| Crystal | Symmetry | Case | Theory | Remark | Result |
|---|---|---|---|---|---|
| Pt2ZnGa2 | P-3m1 | - | SCAN | - | DOS near E<sub>F</sub> (about ±0.2 eV) 0.271 states/eV per atom |
| Hg<sub>4</sub>S<sub>3</sub>Se | I4/mmm, #139 | - | LAK | - | DOS near E<sub>F</sub> (about ±0.2 eV) 0.455 states/eV per atom |
| CoIrNbRu | Pmmm, #47 | - | LDA | - | DOS near E<sub>F</sub> (about ±0.2 eV) 0.888 states/eV per atom; Fermi velocity averaged over the Fermi surface 3.986 10⁵ m/s |
| CoFePt<sub>2</sub> | I-4m2, #119 | - | r²SCAN | not the ground state | DOS near E<sub>F</sub> (about ±0.2 eV) 0.576 states/eV per atom; Fermi velocity averaged over the Fermi surface 3.718 10⁵ m/s; electron spin polarization in an energy window around E<sub>F</sub> -11.26 %; largest on-site spin moment 3.314 μB |
| Mg5Y | Cmmm | - | AM05 | - | DOS near E<sub>F</sub> (about ±0.2 eV) 0.605 states/eV per atom |
| RuTi<sub>2</sub>V<sub>2</sub> | R-3m, #166 | - | LDA | - | DOS near E<sub>F</sub> (about ±0.2 eV) 1.224 states/eV per atom |
| LaMgZn<sub>2</sub> | Amm2, #38 | - | r2SCAN+SOC | - | DOS near E<sub>F</sub> (about ±0.2 eV) 0.489 states/eV per atom; Fermi velocity averaged over the Fermi surface 3.926 10⁵ m/s |
| AgAl3 | P4/nmm | - | rev-vdW-DF2 | doubtful: the k-mesh, or the interpolation on it, may be too coarse | DOS near E<sub>F</sub> (about ±0.2 eV) 0.318 states/eV per atom |
| S<sub>5</sub>Sn<sub>3</sub>Te | P3m1, #156 | - | HSE06 | - | DOS near E<sub>F</sub> (about ±0.2 eV) 0.123 states/eV per atom |
| W2IrPt | I4/mmm | - | r²SCAN | - | DOS near E<sub>F</sub> (about ±0.2 eV) 0.550 states/eV per atom; Fermi velocity averaged over the Fermi surface 5.414 10⁵ m/s; direction-averaged Drude plasma frequency 6.563 eV; basal-plane Drude plasma energy ħω_p 7.076 eV; intraband plasma frequency ω<sub>p</sub> (E ∥ c) 5.393 eV; product of resistivity and electron mean free path, averaged over directions 8.755 10⁻¹⁶ Ω m² |
| NiRh | P4/mmm, #123 | - | HSE06 | - | DOS near E<sub>F</sub> (about ±0.2 eV) 0.676 states/eV per atom; Fermi velocity averaged over the Fermi surface 6.691 10⁵ m/s |
| BRu<sub>6</sub>Ti<sub>2</sub> | Fm-3m, #225 | - | HSE12 | - | DOS near E<sub>F</sub> (about ±0.2 eV) 0.773 states/eV per atom |
| CaCu<sub>4</sub>Pd | F-43m, #216 | in the CaPdAg<sub>4</sub> lattice | rSCAN | - | DOS near E<sub>F</sub> (about ±0.2 eV) 0.340 states/eV per atom |
| orthorhombic NiGe | Pnma | -1% uniaxial strain along [001] | r²SCAN | - | DOS near E<sub>F</sub> (about ±0.2 eV) 0.290 states/eV per atom; strain energy per atom 0.471 meV atom⁻¹; σ<sub>uniaxial</sub> (tensile > 0) -1.245 GPa |
| C<sub>2</sub>GeSi<sub>2</sub>Sn | P3m1, #156 | shear strain of +5.4% between the [1-100] and [11-20] directions | MVS | - | DOS near E<sub>F</sub> (about ±0.2 eV) 0.108 states/eV per atom |
| Co<sub>3</sub>IrTa<sub>2</sub> | R-3m, #166 | - | GGA-PBEsol | - | DOS near E<sub>F</sub> (about ±0.2 eV) 1.332 states/eV per atom; electron spin polarization in an energy window around E<sub>F</sub> -21.95 %; VRH shear modulus G 131.8 GPa; Young's modulus (Voigt–Reuss–Hill average) 341.5 GPa; C11 484.5 GPa; C12 188.5 GPa |